Calculated properties

Cs5KAsI3 (C2/m, monoclinic) by r2SCAN meta-GGA -> ΔH_f -1.23 eV per atom
LaF (P-3, trigonal) by r2SCAN meta-GGA -> ΔH_f -2.95 eV per atom
NaGaH4 (Cmcm, orthorhombic) by r2SCAN meta-GGA -> ΔH_f -0.17 eV per atom
CaRuInGe2 (P4/nmm, tetragonal) by r2SCAN meta-GGA -> ΔH_f -0.37 eV per atom
Cu2FeGa3O7 (R3m, rhombohedral) by r²SCAN+U+rVV10 -> ΔH_f -1.66 eV per atom
ZnPdScF7 (C2221, orthorhombic) by r2SCAN meta-GGA -> ΔH_f -2.87 eV per atom
bunsenite (NiO) by r²SCAN+U -> ΔH_f -1.23 eV per atom; vs experiment: formation enthalpy -240 kJ/mol (rock salt)
Hf2SiN4 (Pnma, orthorhombic) by r2SCAN meta-GGA -> ΔH_f -1.67 eV per atom
Ta3Be16C10 (P4/mmm, tetragonal) by r2SCAN meta-GGA -> ΔH_f -0.26 eV per atom
WBi (P4/nmm, tetragonal) by r²SCAN+rVV10 -> ΔH_f 0.31 eV per atom
Sr3LaTa3Nb6Te3O36 (P-3m1, trigonal) by r2SCAN meta-GGA -> ΔH_f -2.54 eV per atom
MnTiN2 (P2/c, monoclinic) by SCAN -> ΔH_f -1.18 eV per atom
ScW (Fd-3m) by r2SCAN meta-GGA -> ΔH_f 0.26 eV per atom
BaB5O4 (Pmn21, orthorhombic) by r2SCAN meta-GGA -> ΔH_f -2.04 eV per atom
FeMoCl6 (P-62m, hexagonal) by r²SCAN+U+rVV10 -> ΔH_f -1.13 eV per atom
ZnGe2P2 (P1) by r²SCAN+rVV10 -> ΔH_f -0.21 eV per atom
TiCrSn4 (P6222, hexagonal) by r2SCAN meta-GGA -> ΔH_f 0.00 eV per atom
TaZn (P63/mmc, hexagonal) by r2SCAN meta-GGA -> ΔH_f 0.17 eV per atom
Mg5O3 (I4/mmm) by r2SCAN meta-GGA -> ΔH_f -2.06 eV per atom
Ga2CrO5 (C2/c, monoclinic) by r²SCAN+U -> ΔH_f -2.07 eV per atom
FeAlSb (Ima2, orthorhombic), no spin by r²SCAN+rVV10 -> ΔH_f 0.15 eV per atom
AuWSe3 (P-1, triclinic), no spin by r²SCAN+rVV10 -> ΔH_f -0.36 eV per atom
V5WO15 (Cm) by SCAN -> ΔH_f -2.45 eV per atom
Sr5O4 (R-3m, rhombohedral) by r2SCAN meta-GGA -> ΔH_f -2.57 eV per atom
Ge3SiO8 (Cmmm, orthorhombic) by r2SCAN meta-GGA -> ΔH_f -2.07 eV per atom
VSbF8 (P1) by r²SCAN+rVV10 -> ΔH_f -2.77 eV per atom
Ti3CrRu8GaGe3 (Pm-3m) by r2SCAN meta-GGA -> ΔH_f -0.65 eV per atom
VPdCuP2 (P21/m, monoclinic) by r²SCAN+rVV10 -> ΔH_f -0.47 eV per atom
Bi3GaTe6 (C2/m, monoclinic) by r²SCAN+rVV10 -> ΔH_f -0.28 eV per atom
ZrFe2Ge2 (I4/mmm) by r2SCAN meta-GGA -> ΔH_f -0.35 eV per atom
SrLaCoSbO6 (Pc, monoclinic) by r²SCAN+U -> ΔH_f -2.57 eV per atom
MgPtMoO6 (P42nm, tetragonal) by r2SCAN meta-GGA -> ΔH_f -1.79 eV per atom